Calculated properties

| Formula | Symmetry | Case | Method | Remark | Result |
|---|---|---|---|---|---|
| TiNiCu(110) surface | I4mm | 6.5 Å thick film | GGA-PBE | doubtful: it includes the strain energy of another functional's geometry | surface energy σ 1.93 J m-2 |
| ordered Zr0.5Ti0.5Cl3 | P-31m | Se substituting for Cl (Se_Cl), dopant: Se, 5.56% | PBE+D3(BJ) | - | total magnetization of the cell 0.469 Bohr magnetons; largest atomic spin magnetic moment 0.195 Bohr magnetons |